First-principles data

r2SCAN meta-GGA run on orthorhombic SnCu2Ca2 in Immm finished: calculated band-gap energy = 0.0 eV